Calculated properties

formula	space group	case	method	result
Ga5Al7Cr2Ti2	I-42m	-	DFT-PBEsol	formation energy -0.3 eV atom⁻¹
NiCsC2N2Br	I4/mmm	neutral carbon-on-nitrogen antisite defect, 28-atom cell, from the pure elements	r²SCAN+rVV10	formation enthalpy 3.5 eV
Zn2MgO3	I4/mmm	aluminum replacing zinc, 25% Al	DFT-r2SCAN	a 2.838 Å; c lattice constant 15.52 Å; average distance from the dopant site to its 6 nearest neighbors 1.965 Å; relative change in volume per atom 8.616 %
Cu2NiMn	I4/mmm	-	DFT-r2SCAN	a 3.544 Å; c lattice constant 7.518 Å